Simulation summary

Formula & Space group & System & Method & net magnetic moment μ [μB/atom] \\
\hline
rhombohedral SrBiFeMnO$_{6}$ & R3, #146 & ε = -4.5% along [0001], all other strain components zero & DFT (PBE) & 0.80 \\